DFT results

formula & space group & case & theory & result \\
\hline
GaAlSb2 & Cm & +2% biaxial strain in the (001) plane & PBE & lattice constant a 6.415 Å; lattice constant b 5.696 Å; lattice constant c 6.239 Å; density 5.794 g/cm³; mean distance to the nearest neighbour 2.846 Å; shortest distance from Al to its first shell of neighbours 2.835 Å \\
zincblende CdTe & F-43m & (001) plane strained biaxially by -3% & SevenNet-0 (machine-learned potential) & lowest optical phonon at the zone centre (negative if imaginary) 129.6 cm⁻¹ \\
indium aluminum antimonide (In2AlSb3) & I-4m2 & - & PET-OMat-S (machine-learned potential) & volume 34.3 Å³ per atom \\
Ni-Au-Cu-Sn compound Ni6AuCu2Sn3 & Immm & - & r2SCAN & theoretical band gap 0.00 eV \\